PET-OMat-S+D3(BJ) (machine-learned potential) predicts that the (001) surface of Li4PH (I41/a) (6.0 Å film) has a surface energy γ of 0.93 J/m².
r2SCAN gives the (001) W2Mo5 surface (C2/m) (t_film = 10.3 Å) a calculated E_gap of 0.00 eV.